Simulation summary

hydroxylated m-ZrO2(-111) at a bridging OH coverage of 4.5 nm⁻², C atom (bonded to H and 2 O, and to O of the surface) of intact adsorbed HCOOH, areal coverage of 0.75 per square nanometer; r2SCAN ΔSCF on r2SCAN+rVV10 geometries (remark: its lab check passed, but had no case like this; at best metastable, as a reacted form is lower; a bond of the surface opens); C 1s BE (vs. E_vac of the adsorbate-free surface, one-point calibration to experiment) 293.68 eV